Calculated properties

We ran PBEsol on NaMn7O7F (space group P3m1) (ε = +1.6% along [0001], all other strain components zero) (remark: not the ground state) and found that its net spin moment is 2.19 Bohr magnetons per atom. When FeCoPd4 (space group Pnma) is calculated with PBE, the net spin moment is 1.03 Bohr magnetons per atom. Experiment gives unstrained MnNiO3 (R-3) a saturation moment per atom of 0.152 μB (0 K). We ran PBE+U on ilmenite-type MnNiO3 (space group R-3) (-2.4% biaxial strain in the (11-20) plane) and found that its net spin moment is 0.20 Bohr magnetons per atom. We ran r²SCAN+rVV10 on TaCoW2 (space group F-43m) (remark: not the ground state) and found that its net spin moment is 0.45 Bohr magnetons per atom. We ran LDA on IrCo3 (space group Pm-3m) and found that its net spin moment is 0.62 Bohr magnetons per atom. When PtNi5 (space group Pmmm) (-2% uniaxial strain parallel to [001]) is calculated with PBEsol, the net spin moment is 0.61 Bohr magnetons per atom. We ran AM05 on Mn3Co2Ni7 (space group P2/m) (+1.6% isotropic strain within the (001) plane) and found that its net spin moment is 1.21 Bohr magnetons per atom. We ran AM05 on CaY2CrO6 (space group R-3) (-1% isotropic strain within the (0001) plane) and found that its net spin moment is 0.20 Bohr magnetons per atom. We ran rSCAN on Sr2RuFeO6 (space group P4/mmm) and found that its net spin moment is 0.70 Bohr magnetons per atom. We ran PBEsol on Fe3Pt2Ni3 (space group Pmmm) (-0.5% isotropic strain within the (010) plane) and found that its net spin moment is 1.38 Bohr magnetons per atom. When CsVO2F2 (space group Pnma) is calculated with PBE+U, the net spin moment is 0.00 Bohr magnetons per atom. We ran PBE on RuRhCo8 (space group P3m1) (+1% uniaxial strain parallel to [11-20]) and found that its net spin moment is 1.29 Bohr magnetons per atom. We ran LDA on B2 MnPd (remark: not the ground state) and found that its net spin moment is 2.16 Bohr magnetons per atom. When La3FeAl2O9 (space group P4/mmm) (+2% uniaxial strain parallel to [001]) is calculated with PBEsol, the net spin moment is 0.17 Bohr magnetons per atom. When CuCrS2 (space group R3m) (+2% biaxial strain in the (0001) plane) is calculated with HSE06, the net spin moment is 0.75 Bohr magnetons per atom. When Cu4GaAsO8 (space group I-4m2) is calculated with LDA, the net spin moment is 0.00 Bohr magnetons per atom. We ran PBE+U on K3Na3MnO4 (space group P6_3mc) and found that its net spin moment is 0.00 Bohr magnetons per atom. We ran PBE on Mn4Hf2Si5 (space group Ibam) and found that its net spin moment is 0.00 Bohr magnetons per atom. We ran PBEsol on Fe2PS5 (space group Imma) and found that its net spin moment is 0.07 Bohr magnetons per atom. We ran AM05 on MnSO4 (space group Cmcm) (spins alternating (001) planes) and found that its net spin moment is 0.00 Bohr magnetons per atom. When MnGeO2 (space group P4mm) is calculated with LDA+U, the net spin moment is 1.11 Bohr magnetons per atom. When rhenium ditelluride (space group Pa-3) (+0.8% isotropic strain within the (110) plane) is calculated with PBE, the net spin moment is 0.26 Bohr magnetons per atom. We ran PBEsol on CuMnO2 (space group C2/m) and found that its net spin moment is 1.00 Bohr magnetons per atom. When beta-Cu2P2O7 (space group C2/m) (at 6 GPa) is calculated with PBEsol, the net spin moment is 0.17 Bohr magnetons per atom. When Na4RuIrO6 (space group C2) (at a pressure of 2 GPa) is calculated with PBEsol, the net spin moment is 0.25 Bohr magnetons per atom. We ran PBEsol on CoCu4 (space group P-1) and found that its net spin moment is 0.00 Bohr magnetons per atom. We ran r²SCAN0 on a two-dimensional (2D) nanosheet of manganese(II) bromide (+0.5% equibiaxial in-plane strain) and found that its net spin moment is 1.67 Bohr magnetons per atom. When RbZrFeAs2 (space group I-4m2) (ferromagnetic order) is calculated with r2SCAN, the net spin moment is 0.60 Bohr magnetons per atom. When praseodymium nitride (space group Fm-3m) (-0.5% isotropic strain within the (001) plane) is calculated with r2SCAN, the net spin moment is 0.97 Bohr magnetons per atom. We ran revPBE on Mn2BiCl (space group P3m1) (at a pressure of 3 GPa) and found that its net spin moment is 0.00 Bohr magnetons per atom. We ran r2SCAN on KV4O8 (space group Cm) and found that its net spin moment is 0.39 Bohr magnetons per atom. When CuIn2O4 (space group Fd-3m) is calculated with PBEsol, the net spin moment is 0.14 Bohr magnetons per atom.